formula & system & method & remark & result \\
\hline
amorphous InGaZnO4 with 6.9 OH per nm² & reaction O-H* + Ru(EtCp)2 → O-Ru(EtCp)* + EtCpH (Ru(EtCp)2 = bis(ethylcyclopentadienyl)ruthenium), 1.16 nm² cell, gas at 10 Pa & transition-state theory on rev-vdW-DF2//r²SCAN+rVV10 & this method missed its lab check on sticking probabilities; crowded by its periodic images; one patch of a glass that a learned potential made; the slab has a lower form & log₁₀ of the net reaction rate per surface site (s⁻¹) at 150 °C, side reactions ignored -16.2; log₁₀ of the net reaction rate per surface site (s⁻¹) at 250 °C, side reactions ignored -12.3; log₁₀ of the net reaction rate per surface site (s⁻¹) at 350 °C, side reactions ignored -9.6; log₁₀ of the net reaction rate per surface site (s⁻¹) at 450 °C, side reactions ignored -7.7 \\
dried amorphous SiO2, with strained, exposed Si and 1.4 free OH per nm² & C atom (bonded to H, 2 C and Ru; one of 5 alike) of intact adsorbed (2,4-dimethylpentadienyl)(ethylcyclopentadienyl)ruthenium, coverage 0.69 per nm² & PBEsol ΔSCF on r²SCAN+rVV10 geometries & its lab check passed, but had no case like this; one small patch, and a learned potential made the glass; the surface is metastable, as it has a lower form & C 1s XPS peak position on a binding-energy scale zeroed at the adsorbate-free surface's vacuum level and calibrated with one measured line 291.85 eV \\